Crystal & Space group & Functional & Calculated direct gap E$_g$^dir [eV] \\
\hline
GdLu$_6$AlMo$_{12}$O$_{48}$ & P1 & HSE06 & 5.35 \\